First-principles data

crystal; space group; system; method; result; experiment
Ba8Ge2AsP; I4/mmm; -; DFT (r2SCAN); V/N 41.0 Å^3/atom; -
Hf3As4; I-43d; -; MS1; near-Fermi-level density of states (DOS, window half-width ≈ 0.4 eV) 0.191 states/eV per atom; -
Al2B; P-3m1; -; DFT (r2SCAN); minimum optical phonon frequency ω_min at the Γ point (imaginary modes negative) 113.5 cm-1; -
V2Zn3; P-1; -; DFT-PBEsol; "a-axis length 2.816 Å; lattice parameter b 4.731 Å; c-axis lattice parameter 5.480 Å; crystallographic density Dx 7.363 g cm⁻³; average nearest-neighbor distance 2.497 Å; Zn–neighbour distance averaged over the 12 closest atoms 2.688 Å"; -
Heusler Co2MnGa; -; -; HISS; net magnetization 1.94 Bohr magnetons per atom; saturation moment per atom = 1.02 μB
HfTaZrSi6; P2; -; DFT (r2SCAN); "crystallographic density Dx 7.327 g cm⁻³; average nearest-neighbor distance 2.622 Å; a-axis length 4.877 Å; lattice parameter b 6.757 Å; c-axis lattice parameter 4.903 Å; ∠(a, c) of the conventional cell 119.7 degrees"; -
CsKZrF6; P312; -; rev-vdW-DF2; calculated direct band gap 6.671 eV; -
In2Sb2S3Se3; R3m; (0001) plane strained biaxially by -1%; HSE06+D3(BJ); "calculated direct band gap 1.353 eV; total energy per atom referenced to zero strain 1.827 meV per atom; mean in-plane stress σ∥ (positive = tensile) -1.254 GPa"; -